SevenNet-0 (machine-learned potential) run on monoclinic Ag2BaGeSSe3 (Cm) finished: volume per atom = 27.2 Å³/atom
MACE-MPA-0 (machine-learned potential) run on cubic AlSr2SbO6 (Fm-3m) finished: volume per atom = 12.2 Å³/atom
r2SCAN run on trigonal IrRu2O6 (P-3m1) finished: volume per atom = 9.4 Å³/atom
PET-MAD-S 1.6 (machine-learned potential) run on triclinic RhPd3La4 (P-1), ordered P1 structure with 25% unlike-atom pairs finished: volume per atom = 24.6 Å³/atom